compound, space group, functional, result
thio-LISICON Li4GeS4, -, DFT (r2SCAN), average on-site IFC (Li) 40 N/m; average on-site IFC (Ge) 274 N/m; average on-site IFC (S) 124 N/m
ScV2Ga4, I4/mmm, DFT (r2SCAN), average on-site IFC (Sc) 109 N/m; average on-site IFC (V) 168 N/m; average on-site IFC (Ga) 125 N/m
BaRhRuO6, P312, DFT (r2SCAN), average on-site IFC (Ba) 68 N/m; average on-site IFC (Rh) 556 N/m; average on-site IFC (Ru) 545 N/m; average on-site IFC (O) 196 N/m
SrPt2O6, P-31m, DFT (r2SCAN), average on-site IFC (Sr) 79 N/m; average on-site IFC (Pt) 679 N/m; average on-site IFC (O) 216 N/m